Calculations on a surface Al atom (bonded to F and 3 O, and to Cl of the adsorbate; 1.6 Å below the adsorbate-free surface's top heavy atom) beside intact adsorbed AlMe2Cl on am-Al$_{2}$O$_{3}$ with a surface F concentration of 7.2 at./nm² (areal coverage of 0.90 per square nanometer) with r²SCAN+rVV10 (remark: one small patch, and a learned potential made the glass; the surface is metastable, as it has a lower form; a bond of the surface opens) yield a d_Al-F of 1.81 Å, an Al-O bond length (min) of 1.83 Å, a largest bond length d(Al–O) of 1.94 Å and an Al–Cl(ads) bond length of 2.30 Å.